[PBEsol on HSE06 geometries] sapphire (Al2O3), Pt-for-Al substitution, charge 0, spin 1/2, about C1 symmetry, nucleus: Pt with 6 O at 2.00 to 2.19 Å, part of the defect and with the most spin (remark: transition-metal guests' couplings missed their lab check; much of the isotropic part may be the PAW potential's error; the orbital term is left out, and may be large): isotropic hyperfine interaction a_iso with platinum-195 = -367 MHz